Relaxed structures from a DFT study of an O vacancy near the interface of SiO2 on the polar faces of 4H-SiC

They can include metastable forms and reference structures, such as a clean host or a free molecule. Learned potentials proposed many of the starting structures, and made any amorphous part.

A reaction's end (C91H11NO62Si120), relaxed in r2SCAN:
285
Lattice="11.0972 0 0 -0.4268 11.089 0 -0.8096 0.6209 25.9901" pbc="T T T"
C 4.058 4.636 0.499
C 4.93 1.635 0.641
C 3.168 7.628 0.618
C 7.96 1.048 0.725
C 0.97 5.306 0.715
C 6.155 6.865 0.691
C 8.275 9.032 0.689
C 10.845 0.118 0.77
C 1.884 2.384 0.753
C 10.012 3.058 0.777
C 7.031 3.894 0.768
C 9.183 6.073 0.8
C 0.182 8.294 0.795
C 5.302 9.819 0.774
C 2.317 10.563 0.766
Si 3.624 2.9 1.229
Si 2.752 5.855 1.163
Si 6.595 2.179 1.34
Si 5.736 5.132 1.286
Si 7.852 7.324 1.34
Si 4.875 8.087 1.323
Si 1.894 8.817 1.34
Si 7.033 10.325 1.26
Si 1.457 0.666 1.381
Si 0.604 3.584 1.375
Si 8.736 4.324 1.379
Si -0.226 6.588 1.426
Si 9.979 9.5 1.373
Si 4.036 11.045 1.362
Si 9.628 1.374 1.491
C 2.749 5.843 3.119
C 6.594 2.152 3.228
C 3.619 2.898 3.157
C 5.727 5.112 3.187
C 7.875 7.32 3.224
C 4.877 8.072 3.208
C 1.904 8.805 3.227
C 7.034 10.313 3.182
C 4.035 11.036 3.238
C 1.467 0.669 3.258
C 9.6 1.391 3.325
C 0.618 3.61 3.254
C 8.734 4.359 3.253
C -0.222 6.572 3.28
C 9.999 9.521 3.253
Si 5.309 3.387 3.837
Si 2.34 4.126 3.816
Si 7.437 5.595 3.847
Si 4.447 6.341 3.817
Si 1.496 7.071 3.847
Si 6.591 8.571 3.829
Si 6.171 0.43 3.856
Si 3.185 1.179 3.854
Si 0.209 1.897 3.916
Si 8.297 2.635 3.885
Si 10.444 4.845 3.885
Si 9.581 7.803 3.883
Si 3.606 9.306 3.861
Si 0.618 10.025 3.877
Si 8.725 10.752 3.893
C 6.17 0.416 5.749
C 5.312 3.379 5.738
C 2.343 4.123 5.729
C 7.441 5.594 5.74
C 4.453 6.341 5.723
C 1.493 7.071 5.743
C 6.59 8.564 5.73
C 3.184 1.171 5.756
C 0.201 1.896 5.791
C 8.296 2.631 5.765
C 10.443 4.848 5.765
C 9.585 7.805 5.765
C 3.607 9.302 5.755
C 0.622 10.028 5.771
C 8.724 10.753 5.774
Si 1.482 0.667 6.403
Si 9.578 1.394 6.384
Si 6.585 2.136 6.376
Si 3.612 2.891 6.386
Si 0.64 3.627 6.38
Si 8.727 4.36 6.37
Si 5.729 5.109 6.358
Si 2.763 5.842 6.381
Si -0.216 6.576 6.37
Si 7.864 7.325 6.36
Si 4.884 8.065 6.369
Si 1.908 8.796 6.389
Si 10.01 9.53 6.397
Si 7.015 10.276 6.393
Si 4.037 11.024 6.389
C 8.732 4.356 8.247
C 5.726 5.109 8.243
C -0.211 6.579 8.246
C 7.862 7.33 8.236
C 1.48 0.668 8.292
C 9.578 1.39 8.256
C 6.581 2.125 8.259
C 3.613 2.883 8.286
C 0.646 3.625 8.259
C 2.76 5.839 8.28
C 4.886 8.062 8.264
C 1.908 8.795 8.279
C 10.012 9.533 8.281
C 7.013 10.277 8.284
C 4.034 11.019 8.287
Si 6.993 3.856 8.839
Si 9.163 6.112 8.829
Si 7.874 0.916 8.915
Si 4.882 1.649 8.943
Si 1.91 2.398 8.93
Si 10.04 3.105 8.852
Si 4.033 4.605 8.922
Si 1.054 5.343 8.915
Si 6.164 6.829 8.889
Si 3.189 7.563 8.92
Si 0.2 8.298 8.904
Si 8.296 9.043 8.903
Si 5.307 9.782 8.924
Si 2.332 10.52 8.922
Si -0.663 11.264 8.91
C 10.053 3.093 10.713
C 6.986 3.845 10.689
C 9.163 6.116 10.678
C 7.879 0.919 10.824
C 1.908 2.403 10.839
C 4.037 4.602 10.831
C 1.053 5.336 10.826
C 6.165 6.825 10.786
C 3.193 7.562 10.827
C 0.197 8.29 10.795
C 8.295 9.041 10.796
C 5.306 9.78 10.829
C 2.326 10.519 10.812
C -0.667 11.271 10.801
C 4.88 1.645 10.874
Si 8.733 4.351 11.108
Si 1.471 0.669 11.426
Si 5.771 5.087 11.395
Si -0.255 6.556 11.405
Si 7.881 7.295 11.391
Si 1.899 8.793 11.433
Si 10.014 9.538 11.397
Si 7.018 10.276 11.441
Si 9.588 1.424 11.456
Si 6.607 2.159 11.454
Si 3.6 2.892 11.515
Si 0.604 3.614 11.47
Si 2.765 5.838 11.465
Si 4.901 8.055 11.471
Si 4.019 10.994 11.493
C 8.741 4.334 12.832
C 1.474 0.666 13.286
C 5.816 5.072 13.274
C -0.281 6.527 13.307
C 7.899 7.265 13.286
C 1.884 8.787 13.312
C 10.015 9.552 13.261
C 7.017 10.276 13.327
C 9.585 1.451 13.43
C 6.622 2.17 13.385
C 0.564 3.614 13.43
C 2.785 5.851 13.371
C 4.92 8.047 13.415
C 4.017 10.975 13.419
C 3.581 2.907 13.487
Si 7.636 5.433 13.805
Si 9.595 7.809 13.845
Si 8.356 2.875 13.889
Si 10.195 4.788 13.865
Si 4.558 6.289 13.933
Si 1.423 7.064 13.917
Si 0.614 10.03 13.896
Si 8.728 10.778 13.917
Si 6.169 0.424 13.972
Si 3.154 1.131 14.004
Si 0.222 1.858 14.021
Si 5.351 3.402 13.968
Si 6.663 8.523 13.968
Si 2.247 4.188 14.057
Si 3.564 9.21 14.058
C 8.717 4.406 15.156
H 1.27 7.135 15.367
O 9.537 7.945 15.472
O 0.653 10.17 15.543
O 8.735 10.536 15.546
O 6.055 0.438 15.589
O 2.926 0.989 15.638
O 5.536 3.607 15.598
O 4.809 6.145 15.561
O 6.992 8.574 15.599
O 0.406 1.618 15.686
O 1.988 4.487 15.672
O 3.367 8.946 15.683
Si 8.496 9.024 16.113
H 8.696 4.45 16.241
Si 1.498 0.489 16.268
Si 5.198 4.89 16.524
Si 6.242 0.787 17.142
Si 2.429 5.138 17.098
O 2.549 6.744 17.101
H 10.392 1.707 17.177
Si 3.154 8.255 17.157
O 7.457 1.851 17.256
O 3.889 4.517 17.4
O 6.273 5.271 17.663
O 8.813 9.02 17.659
O 4.907 1.492 17.752
O 4.636 8.229 17.822
O 6.139 10.469 17.888
O 1.121 11.393 17.873
O 9.98 1.55 18.039
O 2.1 9.048 18.097
O 1.514 4.627 18.333
Si 8.568 2.236 18.367
O 8.734 3.856 18.459
O 8.975 6.538 18.717
Si 5.689 9.118 18.673
Si 8.57 8.101 18.961
Si 1.34 10.18 19.02
Si 4.533 2.228 19.149
O 6.949 8.221 19.156
O 2.955 2.592 19.263
Si 5.866 5.055 19.258
O 5.434 3.513 19.458
Si 8.69 5.132 19.465
Si 1.884 3.732 19.641
H 4.828 5.981 19.704
O 8.024 1.628 19.765
O 4.928 9.581 20.007
O 7.216 5.254 20.124
O 9.526 8.681 20.089
O 0.511 3.033 20.169
O 2.507 10.572 20.173
O 4.906 1.167 20.299
O 9.751 4.862 20.656
Si -0.646 9.944 20.709
Si 4.056 10.746 20.665
H 0.809 1.222 20.894
O 2.439 4.636 20.891
O 9.1 10.922 21.024
Si 8.617 1.15 21.188
Si -0.551 3.608 21.282
N 0.373 11.493 21.504
O 9.569 2.397 21.694
O 1.05 6.684 21.733
H 1.334 11.229 21.682
O -0.103 9.078 22.033
O 7.334 0.923 22.181
Si 1.639 5.24 22.175
O 4.486 10.676 22.231
H 0.373 0.667 22.386
O 0.392 4.205 22.482
Si 0.21 7.669 22.712
Si 5.615 11.523 23.051
O 9.973 6.841 23.187
O 2.513 5.494 23.513
O 5.224 1.573 23.829
O 1.155 7.896 24.028
O 8.845 4.482 24.087
O 4.111 3.702 24.223
O 9.774 2.05 24.319
O 5.065 6 24.301
O 3.937 8.204 24.264
O 6.676 8.25 24.272
O 2.356 10.116 24.322
O 8.708 10.398 24.328
O 6.16 10.656 24.291
O 2.623 1.579 24.36
Si 9.601 5.909 24.45
O -0.009 11.266 24.359
Si 3.671 5.177 24.604
Si 4.08 2.206 24.747
Si 5.317 7.521 24.812
Si 2.433 8.558 24.755
Si 7.315 9.677 24.823
Si 1.5 11.324 24.927
Si 9.613 11.646 24.91
Si 8.801 3.145 25.038
O 7.453 2.151 25.316
O -0.092 5.673 25.274
O 8.556 6.783 25.342
H 0.992 3.014 25.648
H 6.251 4.502 25.663
H -0.646 8.866 25.689
H 4.46 10.452 25.671

A reaction's end (C91H11NO62Si120), relaxed in r2SCAN:
285
Lattice="11.0972 0 0 -0.4268 11.089 0 -0.8096 0.6209 25.9901" pbc="T T T"
C 4.044 4.646 0.502
C 3.158 7.641 0.624
C 7.941 1.056 0.726
C 4.9 1.652 0.661
C 0.958 5.314 0.719
C 6.142 6.873 0.696
C 8.255 9.038 0.697
C 10.835 0.124 0.763
C 1.867 2.395 0.762
C 9.997 3.064 0.774
C 7.016 3.9 0.771
C 9.167 6.076 0.81
C 0.168 8.299 0.798
C 5.289 9.83 0.774
C 2.296 10.569 0.76
Si 3.603 2.914 1.244
Si 2.74 5.867 1.164
Si 6.576 2.186 1.343
Si 5.723 5.14 1.29
Si 7.838 7.331 1.347
Si 4.865 8.098 1.329
Si 1.88 8.827 1.341
Si 7.018 10.333 1.265
Si 1.442 0.673 1.381
Si 0.588 3.592 1.377
Si 8.721 4.327 1.385
Si -0.24 6.595 1.429
Si 9.966 9.508 1.371
Si 4.015 11.052 1.361
Si 9.616 1.377 1.487
C 2.742 5.851 3.119
C 6.584 2.158 3.23
C 3.608 2.908 3.166
C 5.719 5.118 3.19
C 7.867 7.325 3.228
C 4.87 8.08 3.211
C 1.896 8.811 3.228
C 7.025 10.32 3.185
C 4.024 11.042 3.238
C 1.458 0.675 3.258
C 9.592 1.396 3.322
C 0.608 3.617 3.256
C 8.726 4.362 3.257
C -0.23 6.577 3.282
C 9.991 9.527 3.252
Si 5.301 3.393 3.84
Si 2.33 4.134 3.819
Si 7.43 5.599 3.85
Si 4.441 6.347 3.818
Si 1.489 7.078 3.846
Si 6.585 8.577 3.831
Si 6.162 0.435 3.856
Si 3.176 1.185 3.855
Si 0.201 1.903 3.916
Si 8.289 2.638 3.885
Si 10.436 4.85 3.887
Si 9.575 7.81 3.883
Si 3.599 9.312 3.861
Si 0.61 10.032 3.876
Si 8.719 10.757 3.892
C 6.168 0.419 5.748
C 5.311 3.382 5.739
C 2.34 4.128 5.73
C 7.441 5.597 5.741
C 4.453 6.345 5.723
C 1.492 7.075 5.742
C 6.59 8.568 5.73
C 3.182 1.175 5.756
C 0.199 1.9 5.79
C 8.295 2.634 5.765
C 10.441 4.851 5.765
C 9.585 7.809 5.764
C 3.606 9.306 5.755
C 0.62 10.032 5.77
C 8.724 10.758 5.772
Si 1.48 0.671 6.401
Si 9.578 1.398 6.384
Si 6.585 2.139 6.375
Si 3.611 2.895 6.384
Si 0.639 3.631 6.38
Si 8.727 4.362 6.371
Si 5.729 5.111 6.357
Si 2.762 5.845 6.379
Si -0.216 6.579 6.369
Si 7.866 7.329 6.358
Si 4.885 8.068 6.366
Si 1.907 8.8 6.385
Si 10.011 9.534 6.395
Si 7.016 10.28 6.39
Si 4.036 11.028 6.387
C 8.738 4.356 8.247
C 5.733 5.108 8.24
C -0.205 6.58 8.244
C 7.871 7.331 8.233
C 1.485 0.671 8.29
C 9.583 1.392 8.256
C 6.587 2.127 8.258
C 3.618 2.885 8.283
C 0.65 3.627 8.258
C 2.765 5.839 8.276
C 4.894 8.063 8.259
C 1.914 8.797 8.274
C 10.018 9.535 8.278
C 7.021 10.28 8.281
C 4.041 11.022 8.282
Si 7.001 3.857 8.839
Si 9.171 6.112 8.828
Si 7.881 0.917 8.915
Si 4.889 1.653 8.939
Si 1.917 2.4 8.928
Si 10.048 3.105 8.854
Si 4.041 4.606 8.919
Si 1.061 5.344 8.913
Si 6.174 6.827 8.882
Si 3.197 7.563 8.91
Si 0.206 8.299 8.899
Si 8.303 9.045 8.9
Si 5.316 9.784 8.916
Si 2.339 10.523 8.914
Si -0.657 11.265 8.909
C 10.066 3.091 10.716
C 7.001 3.843 10.69
C 9.179 6.114 10.677
C 7.891 0.919 10.825
C 1.919 2.404 10.837
C 4.051 4.602 10.827
C 1.066 5.335 10.825
C 6.184 6.819 10.774
C 3.209 7.56 10.811
C 0.208 8.289 10.788
C 8.307 9.04 10.793
C 5.323 9.781 10.818
C 2.341 10.521 10.801
C -0.655 11.269 10.8
C 4.892 1.65 10.868
Si 8.748 4.35 11.11
Si 1.486 0.669 11.417
Si 5.786 5.085 11.391
Si -0.24 6.555 11.404
Si 7.897 7.292 11.386
Si 4.924 8.049 11.445
Si 1.915 8.791 11.412
Si 10.026 9.536 11.394
Si 7.033 10.275 11.439
Si 9.601 1.421 11.457
Si 6.62 2.159 11.455
Si 3.611 2.895 11.513
Si 0.619 3.614 11.472
Si 2.781 5.839 11.458
Si 4.038 10.997 11.478
C 8.76 4.332 12.835
C 1.493 0.663 13.275
C 5.834 5.067 13.272
C -0.259 6.525 13.309
C 7.922 7.26 13.282
C 1.909 8.785 13.28
C 10.034 9.546 13.261
C 7.04 10.274 13.326
C 9.602 1.445 13.435
C 6.637 2.169 13.39
C 0.584 3.613 13.439
C 2.806 5.854 13.362
C 4.956 8.036 13.366
C 4.044 10.977 13.398
C 3.594 2.909 13.487
Si 7.653 5.43 13.805
Si 9.617 7.803 13.847
Si 8.373 2.871 13.89
Si 10.214 4.785 13.868
Si 4.579 6.292 13.92
Si 1.451 7.07 13.907
Si 0.643 10.021 13.874
Si 8.75 10.77 13.926
Si 6.19 0.421 13.974
Si 3.175 1.126 13.988
Si 0.243 1.85 14.02
Si 5.362 3.402 13.971
Si 6.684 8.518 13.951
Si 3.607 9.2 13.987
Si 2.264 4.201 14.068
C 8.732 4.401 15.16
H 1.308 7.161 15.357
O 9.552 7.933 15.478
O 0.697 10.137 15.517
O 6.091 0.432 15.594
O 2.955 0.974 15.619
O 5.52 3.61 15.605
O 4.824 6.15 15.552
O 7.005 8.562 15.586
O 3.492 8.872 15.581
O 8.756 10.516 15.559
O 0.429 1.588 15.68
O 2.009 4.548 15.68
Si 8.502 9.002 16.115
Si 1.535 0.455 16.247
H 8.708 4.442 16.246
Si 5.201 4.9 16.529
Si 2.426 5.215 17.113
O 2.526 6.835 17.146
Si 3.32 8.273 17.085
Si 6.214 0.756 17.16
H 10.396 1.661 17.155
O 7.44 1.803 17.346
O 3.887 4.589 17.422
O 4.874 1.488 17.719
O 6.292 5.218 17.676
O 4.804 8.068 17.713
O 8.78 8.97 17.679
O 1.112 11.347 17.836
O 6.09 10.437 17.914
O 9.99 1.496 18.021
O 2.641 9.406 17.965
O 1.503 4.67 18.334
Si 8.581 2.167 18.424
O 8.751 3.783 18.551
Si 5.645 9.061 18.666
O 8.968 6.514 18.771
Si 1.457 10.097 18.936
Si 8.477 8.05 18.964
H 0.621 8.88 18.974
Si 4.493 2.186 19.134
O 6.891 8.17 19.196
O 2.937 2.627 19.251
Si 5.857 4.987 19.264
H -0.639 11.412 19.319
O 5.447 3.436 19.465
Si 8.684 5.095 19.513
Si 1.864 3.763 19.641
H 4.816 5.904 19.716
O 8.144 1.46 19.818
O 4.824 9.485 19.975
N -0.083 10.917 20.032
O 7.201 5.202 20.145
O 4.815 1.073 20.244
O 0.504 3.05 20.189
O 9.269 8.726 20.186
O 2.411 10.452 20.283
H 0.756 0.574 20.59
O 9.756 4.887 20.699
Si 3.975 10.659 20.667
O 2.411 4.695 20.881
Si 9.976 9.892 21.022
Si -0.536 3.628 21.313
Si 8.52 1.237 21.37
O 8.861 10.911 21.61
O 9.541 2.456 21.734
O 1.019 6.747 21.763
O -0.239 9.124 22.138
O 7.158 1.181 22.24
Si 1.629 5.295 22.178
O 4.498 10.639 22.211
O 0.4 4.247 22.504
Si 0.176 7.696 22.771
Si 5.533 11.543 23.076
O 9.944 6.851 23.209
O 2.516 5.545 23.508
O 5.098 1.502 23.907
O 8.833 4.476 24.084
O 1.133 7.953 24.055
O 4.086 3.713 24.221
O 9.734 2.035 24.315
O 5.06 6.005 24.308
O 3.926 8.209 24.268
O 6.662 8.255 24.278
O 2.379 10.154 24.337
O 6.179 10.671 24.259
O -0.026 11.242 24.326
O 2.532 1.639 24.396
O 8.71 10.364 24.365
Si 9.578 5.901 24.465
Si 3.66 5.193 24.606
Si 3.997 2.23 24.784
Si 5.305 7.527 24.82
Si 2.435 8.595 24.769
Si 7.3 9.68 24.832
Si 1.467 11.338 24.912
Si 9.613 11.634 24.896
Si 8.777 3.139 25.038
O 7.415 2.167 25.316
O -0.104 5.686 25.275
O 8.528 6.771 25.351
H 0.981 3.026 25.657
H 6.238 4.507 25.667
H -0.659 8.873 25.693
H 4.449 10.467 25.672

A reaction's end (C91H11NO62Si120), relaxed in r2SCAN:
285
Lattice="11.0972 0 0 -0.4268 11.089 0 -0.8096 0.6209 25.9901" pbc="T T T"
C 4.074 4.639 0.491
C 4.951 1.637 0.628
C 3.185 7.631 0.616
C 7.976 1.051 0.72
C 1.899 2.388 0.746
C 0.987 5.31 0.714
C 6.171 6.868 0.689
C 8.287 9.036 0.684
C 2.331 10.568 0.745
C 10.863 0.12 0.75
C 10.028 3.061 0.773
C 7.046 3.897 0.766
C 9.199 6.077 0.799
C 0.196 8.296 0.79
C 5.317 9.821 0.771
Si 3.641 2.9 1.215
Si 2.768 5.859 1.157
Si 6.61 2.181 1.334
Si 5.75 5.135 1.281
Si 7.867 7.329 1.336
Si 4.891 8.09 1.321
Si 1.909 8.825 1.328
Si 7.047 10.329 1.255
Si 4.047 11.049 1.347
Si 1.472 0.667 1.366
Si 0.619 3.587 1.369
Si 8.751 4.326 1.375
Si -0.211 6.592 1.423
Si 9.995 9.507 1.361
Si 9.647 1.373 1.479
C 3.631 2.901 3.15
C 2.762 5.847 3.116
C 1.479 0.673 3.249
C 6.605 2.155 3.224
C 5.739 5.115 3.184
C 7.887 7.324 3.222
C 4.889 8.076 3.207
C 1.916 8.809 3.221
C 10.01 9.525 3.246
C 7.045 10.317 3.18
C 4.045 11.04 3.23
C 9.612 1.393 3.318
C 0.63 3.614 3.251
C 8.746 4.362 3.251
C -0.21 6.576 3.279
Si 6.181 0.433 3.85
Si 3.195 1.182 3.845
Si 5.319 3.39 3.831
Si 2.352 4.128 3.81
Si 7.448 5.598 3.843
Si 4.459 6.344 3.814
Si 1.508 7.076 3.841
Si 6.602 8.575 3.825
Si 0.22 1.9 3.91
Si 8.309 2.637 3.879
Si 10.456 4.848 3.882
Si 9.592 7.808 3.877
Si 3.617 9.311 3.854
Si 0.628 10.03 3.869
Si 8.736 10.755 3.886
C 6.177 0.419 5.746
C 5.319 3.382 5.736
C 2.35 4.126 5.727
C 7.449 5.597 5.739
C 4.461 6.345 5.722
C 1.501 7.075 5.741
C 6.598 8.567 5.728
C 3.191 1.175 5.753
C 0.208 1.9 5.788
C 8.304 2.634 5.763
C 10.451 4.851 5.764
C 9.593 7.809 5.763
C 3.614 9.306 5.752
C 0.629 10.032 5.767
C 8.732 10.757 5.771
Si 1.488 0.671 6.399
Si 9.586 1.398 6.382
Si 6.592 2.14 6.372
Si 3.619 2.894 6.381
Si 0.647 3.63 6.378
Si 8.735 4.362 6.368
Si 5.736 5.111 6.355
Si 2.769 5.845 6.376
Si -0.209 6.58 6.367
Si 7.872 7.329 6.356
Si 4.891 8.069 6.364
Si 1.914 8.801 6.383
Si 10.018 9.534 6.393
Si 7.022 10.28 6.388
Si 4.043 11.029 6.384
C 8.736 4.358 8.249
C 5.73 5.111 8.242
C -0.207 6.583 8.247
C 7.868 7.333 8.235
C 1.483 0.672 8.293
C 9.582 1.393 8.258
C 6.585 2.129 8.259
C 3.616 2.886 8.286
C 0.649 3.629 8.261
C 2.762 5.841 8.279
C 4.89 8.065 8.261
C 1.91 8.8 8.278
C 10.016 9.537 8.281
C 7.018 10.282 8.283
C 4.038 11.024 8.285
Si 6.997 3.859 8.84
Si 9.168 6.114 8.829
Si 7.878 0.92 8.915
Si 4.886 1.654 8.942
Si 1.913 2.402 8.93
Si 10.044 3.108 8.855
Si 4.036 4.608 8.92
Si 1.056 5.347 8.915
Si 6.168 6.831 8.884
Si 3.19 7.566 8.912
Si 0.202 8.302 8.904
Si 8.3 9.047 8.901
Si 5.311 9.787 8.918
Si 2.335 10.525 8.919
Si -0.66 11.268 8.911
C 10.053 3.094 10.721
C 6.986 3.847 10.695
C 9.165 6.118 10.681
C 7.878 0.925 10.828
C 1.907 2.408 10.844
C 4.036 4.606 10.834
C 1.05 5.341 10.832
C 6.167 6.826 10.781
C 3.19 7.565 10.817
C 0.195 8.295 10.8
C 8.294 9.045 10.798
C 5.306 9.786 10.825
C 2.328 10.525 10.812
C -0.667 11.273 10.808
C 4.879 1.653 10.878
Si 8.734 4.353 11.114
Si 1.472 0.674 11.426
Si 5.771 5.09 11.395
Si -0.257 6.562 11.412
Si 7.882 7.297 11.386
Si 4.898 8.056 11.45
Si 1.901 8.798 11.427
Si 10.011 9.541 11.404
Si 7.017 10.282 11.438
Si 9.586 1.425 11.462
Si 6.605 2.163 11.463
Si 3.597 2.898 11.522
Si 0.604 3.619 11.475
Si 2.764 5.843 11.461
Si 4.021 11.002 11.493
C 8.739 4.336 12.841
C 1.472 0.67 13.289
C 5.811 5.074 13.278
C -0.287 6.536 13.327
C 7.895 7.267 13.283
C 1.886 8.795 13.307
C 10.009 9.553 13.278
C 7.011 10.278 13.324
C 9.579 1.448 13.447
C 6.616 2.173 13.403
C 0.561 3.62 13.443
C 2.781 5.86 13.369
C 4.91 8.044 13.378
C 4.017 10.984 13.422
C 3.572 2.914 13.505
Si 7.63 5.435 13.808
Si 8.35 2.877 13.9
Si 10.191 4.79 13.876
Si 4.554 6.296 13.928
Si 1.426 7.076 13.913
Si 9.582 7.814 13.864
Si 6.637 8.52 13.925
Si 0.615 10.035 13.888
Si 8.716 10.772 13.937
Si 6.166 0.425 13.992
Si 3.148 1.134 14.017
Si 0.22 1.86 14.023
Si 5.342 3.409 13.983
Si 3.576 9.215 14.035
Si 2.24 4.208 14.075
C 8.71 4.409 15.167
H 1.285 7.165 15.367
O 9.479 7.95 15.504
O 0.654 10.159 15.542
O 6.071 0.413 15.613
O 5.507 3.626 15.615
O 4.798 6.164 15.56
O 6.9 8.547 15.563
O 8.683 10.501 15.571
O 2.913 0.978 15.651
O 0.405 1.613 15.683
O 1.976 4.569 15.684
O 3.434 8.934 15.653
Si 8.372 8.992 16.108
Si 1.486 0.485 16.287
H 8.684 4.45 16.253
Si 5.182 4.915 16.538
H 0.558 8.63 17.044
H 10.366 1.765 17.085
Si 2.407 5.227 17.117
Si 6.195 0.766 17.178
O 2.513 6.853 17.162
Si 3.306 8.3 17.158
O 7.401 1.833 17.331
O 3.861 4.597 17.416
O 4.84 1.472 17.729
O 6.255 5.249 17.695
O 8.556 8.935 17.684
O 4.8 8.111 17.753
O 9.968 1.548 17.94
H -0.749 9.002 17.926
O 1.036 11.346 17.881
N 0.227 8.73 18
O 6.073 10.459 17.96
O 2.566 9.316 18.153
O 1.471 4.716 18.339
Si 8.571 2.183 18.392
H 0.26 7.813 18.439
O 8.704 3.805 18.547
Si 5.598 9.113 18.745
O 8.852 6.519 18.778
Si 8.375 8.052 19.039
Si 1.297 10.098 18.991
Si 4.434 2.196 19.124
O 2.874 2.628 19.165
Si 5.808 4.996 19.28
O 5.38 3.451 19.448
O 6.816 8.238 19.377
Si 8.624 5.09 19.535
Si 1.82 3.753 19.62
H 4.772 5.924 19.725
O 8.143 1.463 19.775
O 4.694 9.539 19.985
O 0.445 3.082 20.148
O 9.368 8.702 20.103
O 7.144 5.186 20.177
O 4.738 1.127 20.279
O 2.296 10.545 20.311
O 9.723 4.915 20.7
Si -0.69 9.855 20.681
Si 3.872 10.72 20.701
O 2.422 4.635 20.87
O 9.384 11.043 21.223
Si 8.707 1.146 21.255
Si -0.565 3.641 21.302
O 9.49 2.497 21.731
O 1.067 6.706 21.728
O -0.104 9.089 22.026
O 7.378 0.85 22.171
Si 1.649 5.251 22.166
O 4.479 10.667 22.218
O 0.393 4.238 22.489
Si 0.234 7.687 22.722
Si 5.62 11.499 23.027
O 9.996 6.856 23.191
O 2.54 5.502 23.494
O 5.253 1.579 23.795
O 1.178 7.915 24.028
O 8.862 4.491 24.088
O 4.137 3.706 24.214
O 2.648 1.589 24.35
O 9.789 2.055 24.311
O 5.09 5.999 24.298
O 3.958 8.197 24.26
O 6.699 8.246 24.27
O 2.401 10.125 24.328
O 8.714 10.401 24.319
O 6.154 10.643 24.283
O 0.013 11.254 24.324
Si 9.621 5.915 24.449
Si 3.692 5.179 24.592
Si 4.108 2.204 24.724
Si 5.338 7.52 24.809
Si 2.462 8.57 24.755
Si 7.325 9.682 24.817
Si 1.515 11.331 24.89
Si 9.645 11.644 24.874
Si 8.817 3.147 25.031
O 7.465 2.157 25.311
O -0.07 5.681 25.271
O 8.578 6.79 25.343
H 1.006 3.018 25.64
H 6.266 4.504 25.661
H -0.633 8.868 25.685
H 4.476 10.451 25.669
